Simulation summary

At the r²SCAN level, the SrScSn (1 0 0) surface in P4/nmm, No. 129 (9.5 Å thin film) shows a surface energy γ of 0.88 J m-2.
According to HSE06, the CoNi3 (1 0 0) surface in Imm2, No. 44 (3.7 Å thin film) (remark: doubtful: it includes the strain energy of another functional's geometry) has a surface energy γ of 1.60 J m-2.
According to r2SCAN+SOC, the (110) surface of Hf5CN4 in C2/m (12.1 Å film) (remark: doubtful: it includes the strain energy of another functional's geometry) has a surface energy γ of 2.76 J m-2.
At the r²SCAN level, the (101) surface of Hf2TiRh3 in P4/mmm (8.8 Å film) shows a surface energy γ of 2.21 J m-2.
At the HSE06 level, the Fe2Pt3 (1 0 0) surface in Fdd2, No. 43 (4.6 Å thin film) (remark: doubtful: it includes the strain energy of another functional's geometry) shows a surface energy γ of 1.56 J m-2.
According to PBEsol, the (100) surface of YMn2GeSi in I4mm (5.8 Å film) has a surface energy γ of 2.17 J m-2.
According to PBEsol, the WTi2O6 (10-10) surface in P-31m, No. 162 (12.9 Å thin film) (remark: doubtful: the cell isn't fully relaxed) has a surface energy γ of 1.44 J m-2.
According to r²SCAN, the (100) surface of CoPTe in Pca21 (11.6 Å film) has a surface energy γ of 0.85 J m-2.
According to PBEsol+D3, the (110) surface of NaAuC2 in P4/mmm (10.5 Å film) (remark: doubtful: it includes the strain energy of another functional's geometry) has a surface energy γ of 0.43 J m-2.
According to MACE-MPA-0 (machine-learned potential), the ZnHfN2 (1 1 0) surface in I-42d, No. 122 (9.9 Å thin film) has a surface energy γ of 1.56 J m-2.
According to r2SCAN+rVV10, the (001) surface of Y3Te2S2 in C2/m (14.4 Å film) has a surface energy γ of 0.53 J m-2.
According to r²SCAN, the Rh6Al2B (1 1 1) surface in Fm-3m, No. 225 (13.5 Å thin film) has a surface energy γ of 2.00 J m-2.